DFT results

Compound; Space group; Functional; Remark; Formation enthalpy [eV/atom]
Y2SnN; R-3m; HSE; doubtful: it includes the strain energy of another functional's geometry; -1.26
rhombohedral CoVO₃; R3̄, #148; GGA-PBEsol; doubtful; -1.78
CsIrTe2; P-3m1; r²SCAN; -; -0.63
tetragonal Ag₂LiAsSe₄; I4̄, #82; optB88-vdW; doubtful: it includes the strain energy of another functional's geometry; -0.26
trigonal Zr₃S₂Se₄; P3̄m1, #164; r2SCAN+rVV10; -; -1.67
tetragonal ordered In₀.₈Ga₀.₂P₀.₈As₀.₂; I4̄m2, #119; GGA-PBEsol; -; -0.22
B2Al2NAsP2; C2; GGA-PBEsol; -; -0.38
orthorhombic NbNi₂; Immm, #71; GGA-PBEsol; -; -0.26